DFT results

[HSE06] Ba2Zn2AsSbF2 (P4mm): calculated smallest direct gap = 0.558 eV, hole mass (harmonic mean over directions) = 0.342 m_e
[MACE-MPA-0 (machine-learned potential)] SrAgBi (#109), under an applied pressure of 2 GPa (remark: without LO-TO splitting): top optical phonon = 150 cm-1
[r²SCANh] ordered Hf0.5Ti0.5O2 (#141), in the unit cell of HfSiO4: calculated band gap = 5.5 eV; vs observed: Hf0.5Ti0.5O2 (orthorhombic, Pbcn): optical gap = 3.42 eV (nanostructure, nanocrystalline sputtered film, allowed indirect transition, optical transmission)
[rVV10] ordered GeS0.5Te0.5 (#160), under an applied pressure of 4 GPa: volume = 23 Å³/atom
[GFN1-xTB (tight binding)] Ag3CuCl4 (I-42m), +3.6% biaxial strain in the (100) plane (remark: without LO-TO splitting): top optical phonon = 244 cm-1
[r²SCAN-L] MgAuSb (#216), in the unit cell of MgPtSb: density of states within about 0.2 eV of the Fermi level = 0.133 states/eV per atom
[r2SCAN] ordered AgHgPSe1.5S2.5 (#1): volume = 24 Å³/atom
[rev-vdW-DF2] Ge3S5Se (#8) (remark: doubtful: it includes the strain energy of another functional's geometry): energy of formation = -0.3 eV/atom
[r2SCAN] Sc2S2Se (Immm): energy of formation = -2.1 eV/atom
[PBEsol] Zr4AuZn3 (#123): bulk modulus = 124 GPa
[PBEsol] CdSnF6 (#149), in the unit cell of MgSnF6: static permittivity = 10
[r²SCAN+D4] cadmium monoxide (#154), in the unit cell of HgO: calculated band gap = 0.0 eV; vs observed: unstrained CdO (Fm-3m): optical gap = 2.1 eV (mostly optical gaps, may exceed electronic gap)
[HSE06] In2SnGeTe4 (P2/m): bulk modulus = 47 GPa
[PBEsol] LiSrZrAu (F-43m): volume = 23 Å³/atom
[r2SCAN] Mg3Pb4S7 (#166), under uniaxial strain of +1.5% in the [0001] direction: volume = 23 Å³/atom
[HSE06] BaTiPb2O6 (#99): lowest optical phonon at the zone centre (negative if imaginary) = -66.02 cm⁻¹